At the DFT (PBEsol) level, Mo-doped Σ27 (115)[11̄0] symmetric tilt grain boundary in fcc Cu (substituting for Cu, 1.0 solute atoms per nm²) (remark: may depend on the cell's size; the functionals differ on the solute's moment) shows a magnetic moment of the Mo solute of 0.00 μB.